Calculated properties

Compound  Case  Functional  Remark  Result
gaseous Si(OH)  name: hydroxosilicon  binary-encounter-Bethe (BEB) theory on G0W0 levels//ωB97X-D3(BJ)  not checked against measurements  electron-impact ionisation rate coefficient for Maxwellian electrons at kT = 2 eV 6.8e-16 m³/s; electron-impact ionisation rate coefficient for Maxwellian electrons at kT = 3 eV 3.3e-15 m³/s; electron-impact ionisation rate coefficient for Maxwellian electrons at kT = 5 eV 1.4e-14 m³/s; electron-impact ionisation rate coefficient for Maxwellian electrons at kT = 10 eV 5.3e-14 m³/s
gaseous SnCl3(acac)  name: (acetylacetonato)trichlorotin  binary-encounter-Bethe (BEB) theory on G0W0 levels//ωB97X-D3(BJ)  not checked against measurements  electron-impact ionisation rate coefficient for Maxwellian electrons at kT = 2 eV 5.3e-16 m³/s; electron-impact ionisation rate coefficient for Maxwellian electrons at kT = 3 eV 5e-15 m³/s; electron-impact ionisation rate coefficient for Maxwellian electrons at kT = 5 eV 3.5e-14 m³/s; electron-impact ionisation rate coefficient for Maxwellian electrons at kT = 10 eV 1.9e-13 m³/s
gaseous TaF  name: tantalum monofluoride  binary-encounter-Bethe (BEB) theory on G0W0 levels//ωB97X-D3(BJ)  not checked against measurements  electron-impact ionisation rate coefficient for Maxwellian electrons at kT = 2 eV 1.3e-15 m³/s; electron-impact ionisation rate coefficient for Maxwellian electrons at kT = 3 eV 6.2e-15 m³/s; electron-impact ionisation rate coefficient for Maxwellian electrons at kT = 5 eV 2.4e-14 m³/s; electron-impact ionisation rate coefficient for Maxwellian electrons at kT = 10 eV 8.2e-14 m³/s
gaseous CFBrI2  name: bromofluorodiiodomethane  binary-encounter-Bethe (BEB) theory on G0W0 levels//ωB97X-D3(BJ)  not checked against measurements  electron-impact ionisation rate coefficient for Maxwellian electrons at kT = 2 eV 7.3e-16 m³/s; electron-impact ionisation rate coefficient for Maxwellian electrons at kT = 3 eV 5.5e-15 m³/s; electron-impact ionisation rate coefficient for Maxwellian electrons at kT = 5 eV 3.2e-14 m³/s; electron-impact ionisation rate coefficient for Maxwellian electrons at kT = 10 eV 1.4e-13 m³/s
gaseous ZnF  name: zinc monofluoride  binary-encounter-Bethe (BEB) theory on G0W0 levels//ωB97X-D3(BJ)  not checked against measurements  electron-impact ionisation rate coefficient for Maxwellian electrons at kT = 2 eV 1.2e-16 m³/s; electron-impact ionisation rate coefficient for Maxwellian electrons at kT = 3 eV 8.7e-16 m³/s; electron-impact ionisation rate coefficient for Maxwellian electrons at kT = 5 eV 5.4e-15 m³/s; electron-impact ionisation rate coefficient for Maxwellian electrons at kT = 10 eV 2.8e-14 m³/s
gaseous CF3NO  name: trifluoronitrosomethane  binary-encounter-Bethe (BEB) theory on G0W0 levels//ωB97X-D3(BJ)  not checked against measurements  electron-impact ionisation rate coefficient for Maxwellian electrons at kT = 2 eV 4.1e-17 m³/s; electron-impact ionisation rate coefficient for Maxwellian electrons at kT = 3 eV 4.5e-16 m³/s; electron-impact ionisation rate coefficient for Maxwellian electrons at kT = 5 eV 4.1e-15 m³/s; electron-impact ionisation rate coefficient for Maxwellian electrons at kT = 10 eV 3.1e-14 m³/s
gaseous InMe2(OSiMe3)  name: dimethyl(trimethylsiloxo)indium  binary-encounter-Bethe (BEB) theory on G0W0 levels//ωB97X-D3(BJ)  not checked against measurements  electron-impact ionisation rate coefficient for Maxwellian electrons at kT = 2 eV 5.9e-16 m³/s; electron-impact ionisation rate coefficient for Maxwellian electrons at kT = 3 eV 5e-15 m³/s; electron-impact ionisation rate coefficient for Maxwellian electrons at kT = 5 eV 3.4e-14 m³/s; electron-impact ionisation rate coefficient for Maxwellian electrons at kT = 10 eV 1.8e-13 m³/s
gaseous MoCl4(NCMe)2  name: bis(acetonitrile)tetrachloromolybdenum  binary-encounter-Bethe (BEB) theory on G0W0 levels//ωB97X-D3(BJ)  not checked against measurements  electron-impact ionisation rate coefficient for Maxwellian electrons at kT = 2 eV 1.4e-15 m³/s; electron-impact ionisation rate coefficient for Maxwellian electrons at kT = 3 eV 1e-14 m³/s; electron-impact ionisation rate coefficient for Maxwellian electrons at kT = 5 eV 5.9e-14 m³/s; electron-impact ionisation rate coefficient for Maxwellian electrons at kT = 10 eV 2.7e-13 m³/s
gaseous MgI2  name: magnesium diiodide  binary-encounter-Bethe (BEB) theory on G0W0 levels//ωB97X-D3(BJ)  not checked against measurements  electron-impact ionisation rate coefficient for Maxwellian electrons at kT = 2 eV 8.1e-16 m³/s; electron-impact ionisation rate coefficient for Maxwellian electrons at kT = 3 eV 5.9e-15 m³/s; electron-impact ionisation rate coefficient for Maxwellian electrons at kT = 5 eV 3.2e-14 m³/s; electron-impact ionisation rate coefficient for Maxwellian electrons at kT = 10 eV 1.3e-13 m³/s
gaseous Nb(O)Me  name: methyloxoniobium  binary-encounter-Bethe (BEB) theory on G0W0 levels//ωB97X-D3(BJ)  not checked against measurements  electron-impact ionisation rate coefficient for Maxwellian electrons at kT = 2 eV 8.2e-16 m³/s; electron-impact ionisation rate coefficient for Maxwellian electrons at kT = 3 eV 4.6e-15 m³/s; electron-impact ionisation rate coefficient for Maxwellian electrons at kT = 5 eV 2.2e-14 m³/s; electron-impact ionisation rate coefficient for Maxwellian electrons at kT = 10 eV 9.2e-14 m³/s
gaseous Ge(GeH3)Cl3  name: trichloro(germyl)germane  binary-encounter-Bethe (BEB) theory on G0W0 levels//ωB97X-D3(BJ)  not checked against measurements  electron-impact ionisation rate coefficient for Maxwellian electrons at kT = 2 eV 3.4e-16 m³/s; electron-impact ionisation rate coefficient for Maxwellian electrons at kT = 3 eV 3.4e-15 m³/s; electron-impact ionisation rate coefficient for Maxwellian electrons at kT = 5 eV 2.5e-14 m³/s; electron-impact ionisation rate coefficient for Maxwellian electrons at kT = 10 eV 1.3e-13 m³/s
gaseous ZnEt(NHMe)  name: ethyl(methylamido)zinc  binary-encounter-Bethe (BEB) theory on G0W0 levels//ωB97X-D3(BJ)  not checked against measurements  electron-impact ionisation rate coefficient for Maxwellian electrons at kT = 2 eV 5.2e-16 m³/s; electron-impact ionisation rate coefficient for Maxwellian electrons at kT = 3 eV 3.6e-15 m³/s; electron-impact ionisation rate coefficient for Maxwellian electrons at kT = 5 eV 2.1e-14 m³/s; electron-impact ionisation rate coefficient for Maxwellian electrons at kT = 10 eV 1e-13 m³/s
gaseous IrOI2  name: diiodooxoiridium  binary-encounter-Bethe (BEB) theory on G0W0 levels//ωB97X-D3(BJ)  not checked against measurements  electron-impact ionisation rate coefficient for Maxwellian electrons at kT = 2 eV 8e-16 m³/s; electron-impact ionisation rate coefficient for Maxwellian electrons at kT = 3 eV 5.8e-15 m³/s; electron-impact ionisation rate coefficient for Maxwellian electrons at kT = 5 eV 3.3e-14 m³/s; electron-impact ionisation rate coefficient for Maxwellian electrons at kT = 10 eV 1.5e-13 m³/s
gaseous Sn(dmae)2  name: bis(2-dimethylaminoethoxo)tin  binary-encounter-Bethe (BEB) theory on Hartree-Fock orbitals with an ωB97M-V threshold  not checked against measurements  electron-impact ionisation rate coefficient for Maxwellian electrons at kT = 2 eV 1.2e-15 m³/s; electron-impact ionisation rate coefficient for Maxwellian electrons at kT = 3 eV 7.4e-15 m³/s; electron-impact ionisation rate coefficient for Maxwellian electrons at kT = 5 eV 4.2e-14 m³/s; electron-impact ionisation rate coefficient for Maxwellian electrons at kT = 10 eV 2.1e-13 m³/s
gaseous InH3(PH3)  name: trihydrido(phosphine)indium  binary-encounter-Bethe (BEB) theory on G0W0 levels//ωB97X-D3(BJ)  not checked against measurements  electron-impact ionisation rate coefficient for Maxwellian electrons at kT = 2 eV 4e-16 m³/s; electron-impact ionisation rate coefficient for Maxwellian electrons at kT = 3 eV 3e-15 m³/s; electron-impact ionisation rate coefficient for Maxwellian electrons at kT = 5 eV 1.8e-14 m³/s; electron-impact ionisation rate coefficient for Maxwellian electrons at kT = 10 eV 8.5e-14 m³/s
gaseous V(OH)(OEt)3  name: triethoxo(hydroxo)vanadium  binary-encounter-Bethe (BEB) theory on Hartree-Fock orbitals with an ωB97M-V threshold  not checked against measurements  electron-impact ionisation rate coefficient for Maxwellian electrons at kT = 2 eV 3.3e-16 m³/s; electron-impact ionisation rate coefficient for Maxwellian electrons at kT = 3 eV 2.9e-15 m³/s; electron-impact ionisation rate coefficient for Maxwellian electrons at kT = 5 eV 2.3e-14 m³/s; electron-impact ionisation rate coefficient for Maxwellian electrons at kT = 10 eV 1.4e-13 m³/s
gaseous AuCl(NH3)  name: amminechlorogold  binary-encounter-Bethe (BEB) theory on Hartree-Fock orbitals with an ωB97M-V threshold  not checked against measurements  electron-impact ionisation rate coefficient for Maxwellian electrons at kT = 2 eV 5.7e-16 m³/s; electron-impact ionisation rate coefficient for Maxwellian electrons at kT = 3 eV 3.9e-15 m³/s
gaseous Hf(NMe2)3(OAc)  name: (acetato)tris(dimethylamido)hafnium  binary-encounter-Bethe (BEB) theory on G0W0 levels//ωB97X-D3(BJ)  not checked against measurements  electron-impact ionisation rate coefficient for Maxwellian electrons at kT = 2 eV 1.5e-15 m³/s; electron-impact ionisation rate coefficient for Maxwellian electrons at kT = 3 eV 9.7e-15 m³/s; electron-impact ionisation rate coefficient for Maxwellian electrons at kT = 5 eV 5.6e-14 m³/s; electron-impact ionisation rate coefficient for Maxwellian electrons at kT = 10 eV 2.8e-13 m³/s
gaseous P(iPr)Cl2  name: dichloro(isopropyl)phosphine  binary-encounter-Bethe (BEB) theory on G0W0 levels//ωB97X-D3(BJ)  not checked against measurements  electron-impact ionisation rate coefficient for Maxwellian electrons at kT = 2 eV 4.1e-16 m³/s; electron-impact ionisation rate coefficient for Maxwellian electrons at kT = 3 eV 3.6e-15 m³/s; electron-impact ionisation rate coefficient for Maxwellian electrons at kT = 5 eV 2.5e-14 m³/s; electron-impact ionisation rate coefficient for Maxwellian electrons at kT = 10 eV 1.3e-13 m³/s
gaseous TiCl4  name: titanium tetrachloride  binary-encounter-Bethe (BEB) theory on G0W0 levels//ωB97X-D3(BJ)  not checked against measurements  electron-impact ionisation rate coefficient for Maxwellian electrons at kT = 2 eV 2.3e-16 m³/s; electron-impact ionisation rate coefficient for Maxwellian electrons at kT = 3 eV 2.6e-15 m³/s; electron-impact ionisation rate coefficient for Maxwellian electrons at kT = 5 eV 2e-14 m³/s; electron-impact ionisation rate coefficient for Maxwellian electrons at kT = 10 eV 1.1e-13 m³/s
gaseous Ir(O2CH)2  name: bis(formato)iridium  binary-encounter-Bethe (BEB) theory on G0W0 levels//ωB97X-D3(BJ)  not checked against measurements  electron-impact ionisation rate coefficient for Maxwellian electrons at kT = 2 eV 5.5e-16 m³/s; electron-impact ionisation rate coefficient for Maxwellian electrons at kT = 3 eV 3.8e-15 m³/s; electron-impact ionisation rate coefficient for Maxwellian electrons at kT = 5 eV 2.3e-14 m³/s; electron-impact ionisation rate coefficient for Maxwellian electrons at kT = 10 eV 1.1e-13 m³/s
gaseous ZnEt(vinyl)  name: ethyl(vinyl)zinc  binary-encounter-Bethe (BEB) theory on G0W0 levels//ωB97X-D3(BJ)  not checked against measurements  electron-impact ionisation rate coefficient for Maxwellian electrons at kT = 2 eV 4.3e-16 m³/s; electron-impact ionisation rate coefficient for Maxwellian electrons at kT = 3 eV 3.3e-15 m³/s; electron-impact ionisation rate coefficient for Maxwellian electrons at kT = 5 eV 2e-14 m³/s; electron-impact ionisation rate coefficient for Maxwellian electrons at kT = 10 eV 1e-13 m³/s
gaseous Ir(CO)(PH3)  name: carbonyl(phosphine)iridium  binary-encounter-Bethe (BEB) theory on G0W0 levels//ωB97X-D3(BJ)  not checked against measurements  electron-impact ionisation rate coefficient for Maxwellian electrons at kT = 2 eV 1.3e-15 m³/s; electron-impact ionisation rate coefficient for Maxwellian electrons at kT = 3 eV 7.3e-15 m³/s; electron-impact ionisation rate coefficient for Maxwellian electrons at kT = 5 eV 3.4e-14 m³/s; electron-impact ionisation rate coefficient for Maxwellian electrons at kT = 10 eV 1.4e-13 m³/s
gaseous RhCp(CO)2  name: dicarbonyl(cyclopentadienyl)rhodium  binary-encounter-Bethe (BEB) theory on G0W0 levels//ωB97X-D3(BJ)  not checked against measurements  electron-impact ionisation rate coefficient for Maxwellian electrons at kT = 2 eV 1.1e-15 m³/s; electron-impact ionisation rate coefficient for Maxwellian electrons at kT = 3 eV 6.6e-15 m³/s; electron-impact ionisation rate coefficient for Maxwellian electrons at kT = 5 eV 3.6e-14 m³/s; electron-impact ionisation rate coefficient for Maxwellian electrons at kT = 10 eV 1.7e-13 m³/s
gaseous InMe2(NH3)  name: amminedimethylindium  binary-encounter-Bethe (BEB) theory on G0W0 levels//ωB97X-D3(BJ)  not checked against measurements  electron-impact ionisation rate coefficient for Maxwellian electrons at kT = 2 eV 1.5e-15 m³/s; electron-impact ionisation rate coefficient for Maxwellian electrons at kT = 3 eV 7e-15 m³/s; electron-impact ionisation rate coefficient for Maxwellian electrons at kT = 5 eV 3.1e-14 m³/s; electron-impact ionisation rate coefficient for Maxwellian electrons at kT = 10 eV 1.3e-13 m³/s
gaseous MnBr(CO)5  name: bromopentacarbonylmanganese  binary-encounter-Bethe (BEB) theory on Hartree-Fock orbitals with an ωB97M-V threshold  not checked against measurements; its ionization threshold is unsure  electron-impact ionisation rate coefficient for Maxwellian electrons at kT = 2 eV 5.7e-16 m³/s
gaseous MnO3  name: manganese trioxide  binary-encounter-Bethe (BEB) theory on G0W0 levels//ωB97X-D3(BJ)  not checked against measurements  electron-impact ionisation rate coefficient for Maxwellian electrons at kT = 2 eV 5.8e-17 m³/s; electron-impact ionisation rate coefficient for Maxwellian electrons at kT = 3 eV 7.1e-16 m³/s; electron-impact ionisation rate coefficient for Maxwellian electrons at kT = 5 eV 6.2e-15 m³/s; electron-impact ionisation rate coefficient for Maxwellian electrons at kT = 10 eV 4e-14 m³/s
gaseous ZrCl3(OEt)  name: trichloro(ethoxo)zirconium  binary-encounter-Bethe (BEB) theory on G0W0 levels//ωB97X-D3(BJ)  not checked against measurements  electron-impact ionisation rate coefficient for Maxwellian electrons at kT = 2 eV 3.4e-16 m³/s; electron-impact ionisation rate coefficient for Maxwellian electrons at kT = 3 eV 3.5e-15 m³/s; electron-impact ionisation rate coefficient for Maxwellian electrons at kT = 5 eV 2.6e-14 m³/s; electron-impact ionisation rate coefficient for Maxwellian electrons at kT = 10 eV 1.5e-13 m³/s
gaseous AsH2(NiPr2)  name: (diisopropylamino)arsine  binary-encounter-Bethe (BEB) theory on G0W0 levels//ωB97X-D3(BJ)  not checked against measurements  electron-impact ionisation rate coefficient for Maxwellian electrons at kT = 2 eV 7.5e-16 m³/s; electron-impact ionisation rate coefficient for Maxwellian electrons at kT = 3 eV 5.6e-15 m³/s; electron-impact ionisation rate coefficient for Maxwellian electrons at kT = 5 eV 3.5e-14 m³/s; electron-impact ionisation rate coefficient for Maxwellian electrons at kT = 10 eV 1.8e-13 m³/s
gaseous ZrCl4(C2H4)  name: tetrachloro(ethylene)zirconium  binary-encounter-Bethe (BEB) theory on G0W0 levels//ωB97X-D3(BJ)  not checked against measurements  electron-impact ionisation rate coefficient for Maxwellian electrons at kT = 2 eV 3.9e-16 m³/s; electron-impact ionisation rate coefficient for Maxwellian electrons at kT = 3 eV 4e-15 m³/s; electron-impact ionisation rate coefficient for Maxwellian electrons at kT = 5 eV 3e-14 m³/s; electron-impact ionisation rate coefficient for Maxwellian electrons at kT = 10 eV 1.6e-13 m³/s
gaseous CuHF  name: fluorohydridocopper  binary-encounter-Bethe (BEB) theory on Hartree-Fock orbitals with an ωB97M-V threshold  not checked against measurements  electron-impact ionisation rate coefficient for Maxwellian electrons at kT = 2 eV 5.6e-17 m³/s; electron-impact ionisation rate coefficient for Maxwellian electrons at kT = 3 eV 5.9e-16 m³/s; electron-impact ionisation rate coefficient for Maxwellian electrons at kT = 5 eV 4.6e-15 m³/s; electron-impact ionisation rate coefficient for Maxwellian electrons at kT = 10 eV 2.7e-14 m³/s
gaseous H2  name: hydrogen  binary-encounter-Bethe (BEB) theory on G0W0 levels//ωB97X-D3(BJ)  not checked against measurements  electron-impact ionisation rate coefficient for Maxwellian electrons at kT = 2 eV 3e-18 m³/s; electron-impact ionisation rate coefficient for Maxwellian electrons at kT = 3 eV 5.9e-17 m³/s; electron-impact ionisation rate coefficient for Maxwellian electrons at kT = 5 eV 7e-16 m³/s; electron-impact ionisation rate coefficient for Maxwellian electrons at kT = 10 eV 5.3e-15 m³/s